Calculated properties

| Formula | Symmetry | Method | Result |
|---|---|---|---|
| Na3PuBr7 | Cm | r²SCAN+rVV10 | electron mass (at 14° from the normal to the ab plane) 6.0 m_e; electron mass (along b) 15 m_e; electron mass (at 14° from a) 29 m_e |
| Nb2FePdSn2 | I-42d | r2SCAN | mean Bader charge (Nb) 1.14 e; mean Bader charge (Fe) -0.85 e; mean Bader charge (Pd) -1.34 e; mean Bader charge (Sn) -0.05 e |
| Cu3Ni4ZrO12 | Im-3 | r²SCAN+U | shear modulus 86.1 GPa; Young's modulus 229 GPa; Poisson ratio 0.33; density 6.41 g/cm³; hydrostatic bulk modulus 223 GPa; universal anisotropy index 0.00 |
| Fe3Ni4Pt4 | Immm | r2SCAN | plasma frequency 5.44 eV; rms Fermi velocity 4.48 ×10⁵ m/s; resistivity times mean free path 9.94 ×10⁻¹⁶ Ω m²; lowest plasma frequency 4.58 eV; highest plasma frequency 6.60 eV; resistivity times mean free path along best axis 5.79 ×10⁻¹⁶ Ω m² |